Formula & Space group & System & Functional & Result \\
\hline
ferroelectric NbLiO$_{3}$ & - & iron replacing niobium & r²SCAN & Q$_{Bader}$(Fe), q = +4 1.95 e; Q$_{Bader}$(Fe), q = +3 1.93 e; Q$_{Bader}$(Fe), q = 0 1.98 e; Q$_{Bader}$(Fe), q = -2 1.89 e; Q$_{Bader}$(Fe), q = -3 1.62 e \\
gallium aluminum phosphide (Ga$_{3}$AlP$_{4}$) & P-43m & iron replacing aluminum, an ordered alloy & r²SCAN & Q$_{Bader}$(Fe), q = 0 0.94 e; Q$_{Bader}$(Fe), q = -1 0.80 e; Q$_{Bader}$(Fe), q = -2 0.55 e \\
indium aluminum phosphide (InAl$_{3}$P$_{4}$) & P-43m & iron interstitial, an ordered alloy & r²SCAN & Q$_{Bader}$(Fe), q = +3 0.84 e; Q$_{Bader}$(Fe), q = +2 0.70 e; Q$_{Bader}$(Fe), q = +1 0.42 e; Q$_{Bader}$(Fe), q = 0 -0.02 e \\